DFT results

With HSE06 on r²SCAN geometries, we obtain for a Ga atom (bonded to 4 O; 3.31 Å from the defect) at an O vacancy (charge 0; the missing O was bonded to 2 In and 2 Zn; nearest metals In at 1.4 Å, Zn at 2.0 Å, Zn at 2.0 Å, Zn at 3.3 Å and Ga at 3.3 Å) in amorphous InGaZnO4 (cooled at 270 K/ps) (remark: such values missed their lab check; a learned potential made the glass; the structure isn't a minimum in HSE06; includes a lasting rearrangement of the glass; the sign means little, as η is near 1) a C_Q(⁷¹Ga) of -13.8 MHz.